{"compound": "a shorted capacitor of wurtzite Al0.67Sc0.33N (0001) between B-ended TiB2(0001) electrodes", "system": "8 cation planes thick, ordered alloy with zigzag chains of the rarer cation, AlB2-type TiB2 strained to fit the film, abrupt single-domain model, at the interface that the polarization points toward", "method": "r2SCAN+rVV10", "remark": "not checked against measurements; the electrode is strained by up to 6.8%; an electrode reconstructed", "number of contacts per unit area between film Sc and electrode Ti atoms [per nm²]": 3.6, "smallest interatomic separation between film-side Sc and electrode-side Ti [Å]": 3.73, "mean interfacial bond length between film Sc and electrode Ti [Å]": 3.73}